Computed values

With binary-encounter-Bethe (BEB) theory on G0W0 levels//ωB97X-D3(BJ), we obtain for gaseous Si(OMe)3(dmae) (name: (2-dimethylaminoethoxy)trimethoxysilane) (remark: this method missed its lab check) a peak electron-impact total ionization cross section (TICS) of 33.1 Å².

With r2SCAN ΔSCF on r2SCAN+rVV10 geometries, we obtain for a C atom (in C7H18NSi, which has no bond to the surface; bonded to 3 H and Si; C-Si 1.86 Å) of reacted trimethyl(pyrrolidino)silane (turned into C7H18NSi (with H from the slab, with no bond to the surface)) on TiO<sub>2</sub>(001) (anatase, hydroxylated, terminal OH at 4.7 nm⁻²) (coverage 0.78 per nm²) (remark: not checked against measurements; the real surface's full reconstruction is left out; other products may be lower) a core-level C 1s binding-energy shift (relative to C bonded to 3 H and Si in gaseous SiMe3(NC4H8)) of 1.46 eV, an initial-state part of the C 1s shift (relative to C bonded to 3 H and Si in gaseous SiMe3(NC4H8)) of 2.21 eV and a final-state (screening) part of the C 1s shift (relative to C bonded to 3 H and Si in gaseous SiMe3(NC4H8)) of -0.75 eV.

Calculations on MgZnO<sub>2</sub> (Pmc21) with 6.25% of the Mg sites occupied by Zr (1.3×10²¹ cm⁻³) (ordered alloy, periodic array of neutral dopants, at the undoped r2SCAN lattice, no spin-orbit coupling) with HSE06 on r2SCAN geometries (remark: not checked against measurements) yield a free-electron-to-donor ratio n/N<sub>D</sub> of 2 and a calculated undoped band-gap energy E<sub>g0</sub> of 3.844 eV.

Calculations on a defect pair of a F atom occupying an O lattice site and a Hf atom occupying a Si lattice site (F<sub>O</sub>–Hf<sub>Si</sub>) in alpha-quartz SiO<sub>2</sub> (net spin 1 μB at charge 0 and 0 μB at charge -1, in a metastable form at charge 0) with HISS + one-dimensional multiphonon theory with HSE06 coupling (remark: one charge is never the lowest (negative U); it has rearranged away from the named sites; one vibration describes it poorly; depends on where the coupling is taken; such values missed their lab check badly, and real capture can be far faster) yield a direct multiphonon-emission cross section for conduction-band electron capture at room temperature, q = 0 of 5.5e-15 cm².

With HSE06-D3(BJ)//r2SCAN+rVV10, we obtain for the reaction Ti(OiPr)4 → Ti(OiPr)3* + OiPr* (dissociative adsorption) on clean m-ZrO<sub>2</sub>(-111) (1.33 nm² cell) (remark: not checked against measurements) an energy of adsorption of the unreacted species (exothermic taken as negative) of -4.13 eV, a relative energy of the product (non-interacting reactants taken as zero) of -4.04 eV and a ΔE<sub>rxn</sub> relative to the separated reactants, best site found of -4.14 eV.

With HSE06//r2SCAN+rVV10, we obtain for the reaction HF(g) → HF(surface, split or whole) on (0001) face of beta-Si<sub>3</sub>N<sub>4</sub> bearing, per square nanometer, 6.0 F and 6.0 NH, then modified by adsorption of 5.3 HF per square nanometer (1.50 nm² cell) (remark: not checked against measurements; a rebuilt layer, which a real surface needn't reach) a ΔE<sub>r</sub> averaged over the coverage interval starting at 4.0 nm⁻² and ending at this coverage of -1.07 eV.

With transition-state theory on RPBE with r2SCAN+rVV10's prefactor, we obtain for a lone Hf adatom at a square-microfaceted A step on Ag(111) (remark: the same calculation in r2SCAN+rVV10 missed its lab check on barriers; the adatom is metastable, as it's lower once it enters or rearranges the surface) a hopping rate per path along the step edge, at its foot, at 25 °C of 710000 s⁻¹, a hopping rate per path along the step edge, at its foot, at 100 °C of 1.4e+07 s⁻¹, a hopping rate per path along the step edge, at its foot, at 250 °C of 4.4e+08 s⁻¹ and a hopping rate per path along the step edge, at its foot, at 400 °C of 3e+09 s⁻¹.

With DFT-r2SCAN, we obtain for vanadium in an interstitial position in cubic Y<sub>2</sub>O<sub>3</sub> (in the lowest form on its migration path) (remark: not checked against measurements) a relaxation volume ΔV<sub>rel</sub> of the +2 charge state, Fermi energy at the valence band edge of 7.6 Å³ and a charge-state +2 relaxation volume, Fermi level pinned to the conduction band edge of 16.3 Å³.